{"formula": "Ru2NiPdSi2", "sg": "P4/mmm", "xc": "rMS-RPBEl", "energy of formation [eV per atom]": -0.31}
{"formula": "Hf2RePt", "sg": "P4/mmm", "xc": "HSE06", "energy of formation [eV per atom]": -0.88}
{"formula": "ZrSeTe", "sg": "C2/m", "xc": "HSE06+D3(BJ)", "remark": "doubtful: it includes the strain energy of another functional's geometry", "energy of formation [eV per atom]": -1.27}
{"formula": "Ba4BiI5", "sg": "Immm", "xc": "PET-OMAD-S (machine-learned potential)", "energy of formation [eV per atom]": -1.71}
{"formula": "LuBiH2O2S2", "sg": "Pm, #6", "xc": "PBEsol", "energy of formation [eV per atom]": -1.45}
{"formula": "Lu6NiIn2", "sg": "P-62m, #189", "xc": "r2SCAN", "energy of formation [eV per atom]": -0.39}
{"formula": "Ni2Ag2In5Bi", "sg": "P3m1, #156", "xc": "BEEF-vdW", "remark": "doubtful: it includes the strain energy of another functional's geometry", "energy of formation [eV per atom]": 0.06}
{"formula": "Y2LuHf3Ir6", "sg": "Immm, #71", "xc": "MACE-MPA-0 (machine-learned potential)", "energy of formation [eV per atom]": -0.84}
{"formula": "TiNb2Si3Ge3", "sg": "C2", "xc": "rev-vdW-DF2", "remark": "doubtful: it includes the strain energy of another functional's geometry", "energy of formation [eV per atom]": -0.46}
{"formula": "Pd5Sn", "sg": "Pmmn", "xc": "PET-OMAD-S (machine-learned potential)", "energy of formation [eV per atom]": -0.38}
{"formula": "ordered In0.5Al0.5BN2", "sg": "P3m1, #156", "xc": "RPA@r2SCAN", "energy of formation [eV per atom]": -0.45}
{"formula": "ordered InP0.5Sb0.5", "sg": "Pmc21, #26", "xc": "r2SCAN", "energy of formation [eV per atom]": -0.27}
{"formula": "ordered Sr2Cu3Al0.5Ga0.5", "sg": "Fmm2, #42", "xc": "PBEsol", "energy of formation [eV per atom]": -0.08}
{"formula": "Mg3Cd3Se4Te2", "sg": "P3m1", "xc": "LDA", "energy of formation [eV per atom]": -0.77}
{"formula": "SnMo2Se4Te2", "sg": "P3m1", "xc": "rev-vdW-DF2", "energy of formation [eV per atom]": -0.27}
{"formula": "ordered PbZr0.5Ti0.5O3", "sg": "P4mm, #99", "xc": "MACE-MPA-0 (machine-learned potential)", "energy of formation [eV per atom]": -2.51}
{"formula": "InRhF6", "sg": "R-3", "xc": "RPA@r2SCAN", "energy of formation [eV per atom]": -2.13}
{"formula": "CsIF", "sg": "I4/mmm", "xc": "PET-MAD-S 1.6 (machine-learned potential)", "energy of formation [eV per atom]": -2.04}
{"formula": "C12H4I4Te2S4", "sg": "P-1, #2", "xc": "r2SCAN+D3(BJ)", "energy of formation [eV per atom]": 0.23}
{"formula": "In4AlP3As2", "sg": "Imm2", "xc": "PET-OMAD-S (machine-learned potential)", "energy of formation [eV per atom]": -0.26}
{"formula": "C26H12S8", "sg": "P-1, #2", "xc": "TM", "remark": "doubtful: it includes the strain energy of another functional's geometry", "energy of formation [eV per atom]": 0.08}
{"formula": "Lu3Fe4Ge4", "sg": "Immm, #71", "xc": "PBE", "energy of formation [eV per atom]": -0.49}
{"formula": "Ba2Pt3HgSn4", "sg": "P-4m2, #115", "xc": "AM05", "energy of formation [eV per atom]": -0.70}
{"formula": "Ag2CuAlSe4", "sg": "I-4, #82", "xc": "HSE06", "remark": "doubtful: it includes the strain energy of another functional's geometry", "energy of formation [eV per atom]": -0.34}